Calculated properties

Calculations on K2Se3 [Cmc21] with r2SCAN's bands and phonons, by Fröhlich's formula yield a Fröhlich polaron coupling constant for the carrier type with stronger coupling, using phonons from r2SCAN of 2.3.